DFT results

| Compound | Symmetry | Case | Functional | Remark | Result |
|---|---|---|---|---|---|
| CsRbSn$_{2}$Br$_{6}$ | P4/mmm | +2% biaxial strain parallel to (100) | PET-OMat-S+D3(BJ) (machine-learned potential) | - | cell volume per atom 40.6 Å³/atom |
| Hf$_{2}$ZrNiSi$_{4}$ | Pm | uniaxial strain ε = +2% along [010] | GGA-PBEsol | - | cell volume per atom 15.9 Å³/atom |
| SiO$_{2}$ | Ima2 | uniaxial strain ε = +1% along [100] | non-SCC DFTB (tight binding) | - | strain energy 0.202 meV per atom; σ (uniaxial, tension positive) 0.415 GPa |
| SiPSe3 | P21/c | - | GGA-PBE | doubtful | conduction-band effective mass 1.02 m_e |